Simulation summary

| formula | space group | case | method | result |
|---|---|---|---|---|
| Al₆GaPAs₆ | P1, No. 1 | neutral P-on-As antisite defect (PAs) (site 6 of 6), 28-atom cell, from the pure elements | SevenNet-0 (machine-learned potential) | ΔEf -0.25 eV |
| intermetallic BaSr | Pm3̄m, No. 221 | - | DFT-r2SCAN | average DOS within approximately ±0.4 eV of the Fermi level 1.467 states/eV per atom |